compound	symmetry	case	method	cohesive stress at a rigid separation of 1.4 Å [GPa]	cohesive stress at a rigid separation of 1.9 Å [GPa]	cohesive stress at a rigid separation of 2.6 Å [GPa]	cohesive stress at a rigid separation of 3.6 Å [GPa]
cubic Al (aluminum)	Fm-3m	cleavage fracture on (310) planes, cleaved between atomic layers spaced 0.63 Å apart	r2SCAN meta-GGA	7.90	5.18	2.82	1.00